Simulation summary

compound	space group	case	method	remark	highest optical phonon frequency at Γ [cm-1]
ordered Cs₀.₅Rb₀.₅LaO₂	P6̄m2	+3% biaxial strain in the (0001) plane, other dimensions held	DFT (PBEsol)	without LO-TO splitting	397
Sc₂GaP	Cmcm	-	r2SCAN meta-GGA	without LO-TO splitting	367
ordered Cd₀.₅Mg₀.₅S₀.₂₅Se₀.₇₅	P3m1	-	DFT (PBEsol)	without LO-TO splitting	351
MgPb₄S₅	R3m	-	PET-OMAD-S (machine-learned potential)	without LO-TO splitting	335